Simulation summary

Within one-shot HSE06 on r2SCAN+rVV10 orbitals and geometries, a freestanding ZrO₂ membrane with (112) faces and 8 cation layers, derived from the tetragonal P42/nmc polymorph (top and bottom surfaces each with 1 H₂O added per 37 Å², Miller indices of the 3.6 × 3.6 × 5.2 Å cell) (remark: not checked against measurements; it may have no barrier to the lower form; sensitive to the arrangement of H; only metastable; the k-mesh can miss a band edge) is found to have an ionisation energy (mean of both faces) of 8.05 eV, an electron affinity referenced to the mean vacuum level of the two surfaces of 2.33 eV and a calculated E_gap (counting any surface states) of 5.72 eV. Within r2SCAN+rVV10, a free-standing wurtzite (P6_3mc) ZnO(101̄0) slab with 6 cation layers (2×1 supercell, 2 NH₃ adsorbed on each surface per 34 Å² cell) (remark: the same calculation in HSE06 missed its lab check; sensitive to the arrangement of H; the k-mesh can miss a band edge) is found to have an IP (bulk VBM, average of both sides) of 4.54 eV. a freestanding HfO₂ membrane with (1̄11) faces and 5 cation layers, derived from the monoclinic P21/c polymorph (NH substituted for O on both faces, 4 per face per 44 Å² cell) was studied in r2SCAN+rVV10 (remark: the same calculation in HSE06 missed its lab check; sensitive to the arrangement of H; the k-mesh can miss a band edge), where its IP (bulk VBM, average of both sides) equals 5.38 eV. a free-standing (111) film of 2 cation layers cut from polar orthorhombic (Pca21) Hf0.5Zr0.5O2 (polar axis c, Hf and Zr in alternate planes, with 4 × (O replaced by 2 F) on each face per 45 Å² cell) was studied in r2SCAN+rVV10 (remark: not checked against measurements; it may have no barrier to the lower form; only metastable; the k-mesh can miss a band edge), where its IP of the P+ surface equals 9.43 eV, its E_vac − E_VBM at the negative polar surface equals 9.86 eV, its electron affinity (EA) on the face with positive polarisation charge equals 4.97 eV, its electron affinity of the negative polar surface equals 5.40 eV and its calculated E_gap (counting any surface states) equals 4.46 eV. a freestanding anatase (I41/amd) TiO₂ (112) slab with 6 cation layers (with 1 adsorbed HF per face in a 29 Å² surface unit cell) was studied in HSE06 on r2SCAN+rVV10 geometries (remark: this method missed its lab check; sensitive to the arrangement of H; the k-mesh can miss a band edge), where its IP (bulk VBM, average of both sides) equals 9.09 eV. a (100) slab in vacuum with 6 cation layers cleaved from bulk θ-Al₂O₃ (space group C2/m) (indexed using lattice parameters 11.8, 2.9 and 5.6 Å, 2×1 simulation cell, 3 HF per 33 Å² added to each of the two surfaces) was studied in one-shot HSE06 on r2SCAN+rVV10 orbitals and geometries (remark: this method missed its lab check; some molecules are loosely bound and turn easily; sensitive to the arrangement of H; the k-mesh can miss a band edge), where its IP (bulk VBM, average of both sides) equals 8.90 eV. Within r2SCAN+rVV10, a free-standing (0001) film of 8 cation layers cut from layered hexagonal (P63/mmc) GaN (clean slab, indexed to a 3.3 × 3.3 × 4.7 Å bulk cell) (remark: not checked against measurements; the k-mesh can miss a band edge) is found to have an ionisation energy (mean of both faces) of 5.30 eV, an electron affinity referenced to the mean vacuum level of the two surfaces of 3.23 eV and a calculated E_gap (counting any surface states) of 2.07 eV.